Calculated properties

TASK run on arsenic vacancy with an added hydrogen atom near the interface of Al2O3 deposited on cation-terminated In0.5Ga0.5As(001), 4.9 Å into the In0.5Ga0.5As from interface 1, the upper cation-terminated (001) face of In0.5Ga0.5As against Al2O3 (remark: one site in one model; shallow levels aren't counted) finished: charge state with the lowest formation energy at every Fermi level in the In0.5Ga0.5As gap = 0.00 e